Calculated properties

r2SCAN meta-GGA predicts that Sc4Ru2PdGa (space group R-3m) has a lattice constant a of 4.583 Å and a lattice constant c of 22.61 Å.

r2SCAN meta-GGA predicts that Te incorporated on the Al sublattice (TeAl) in β-aluminum titanate (1 in 12) has a lattice constant a of 3.625 Å, a lattice constant b of 9.508 Å, a lattice constant c of 9.837 Å, a mean distance from the doped site to its 6 nearest neighbours of 2.142 Å and a change in volume per atom of 4.377 %.

r2SCAN meta-GGA gives Au3InGaSn (space group P21/m) a lattice constant a of 7.742 Å, a lattice constant b of 3.991 Å and a lattice constant c of 7.918 Å.

r2SCAN meta-GGA predicts that tetragonal dichromium boride has a lattice constant a of 5.109 Å, a lattice constant c of 4.245 Å, a density of 6.884 g/cm³, a mean distance to the nearest neighbour of 2.161 Å and a shortest distance between two atoms of 2.122 Å. Experiment gives it a = 5.18, c = 4.32 Å (CuAl2 type) and a density of 6.53 g/cm³ (CuAl2 type, theoretical (X-ray) density).

r2SCAN meta-GGA predicts that Ba2Ru7O18 (space group P-1) has a lattice constant a of 6.756 Å, a lattice constant b of 7.124 Å and a lattice constant c of 7.537 Å.

r2SCAN meta-GGA gives Sb incorporated on the Si sublattice (SbSi) (site 5 of 10) in Si5C (space group Cm) (10% Sb) a lattice constant a of 12.01 Å, a lattice constant b of 3.773 Å, a lattice constant c of 10.28 Å, a mean distance from the doped site to its 3 nearest neighbours of 2.258 Å and a change in volume per atom of 7.380 %.

r2SCAN meta-GGA gives S incorporated on the O sublattice (SO) in La2ZnO2 (space group I4/mmm) (1 in 10) a lattice constant a of 4.216 Å, a lattice constant c of 12.87 Å, a mean distance from the doped site to its 4 nearest neighbours of 2.684 Å and a change in volume per atom of 4.055 %.

r2SCAN meta-GGA predicts that aluminum substituting for bismuth in Ba₂BiTaO₆ (space group No. 12) (1 out of 4) has a lattice constant a of 10.45 Å, a lattice constant b of 6.039 Å, a lattice constant c of 6.107 Å, a mean distance from the doped site to its 6 nearest neighbours of 2.137 Å and a change in volume per atom of -2.159 %.